When Li on Al's site next to Mg on Al's site in wurtzite AlN (space group P63mc) (charge -1, spin 1, about Cs symmetry, nucleus: Al with 4 N at 1.87 to 1.91 Å, 5.0 Å from the atom with the most spin) is calculated with r²SCAN on HSE06 geometries (remark: the isotropic part lacks core polarization), the isotropic ²⁷Al HFCC is -11.7 MHz and the ²⁷Al dipolar hyperfine coupling b (A_∥ = a_iso + 2b) is 0.51 MHz.

When the Ge_Al-Mg_Al complex in sapphire (aluminum oxide) (charge -1, spin 1/2, about C3 symmetry, nucleus: Al with 6 O at 1.83 to 1.99 Å, 2.83 Å from the atom with the most spin, mean of 3 alike) is calculated with DFT-HSE06 (remark: this charge is never the stable one; the isotropic part lacks core polarization), the isotropic ²⁷Al HFCC is -4.22 MHz and the ²⁷Al dipolar hyperfine coupling b (A_∥ = a_iso + 2b) is 0.48 MHz.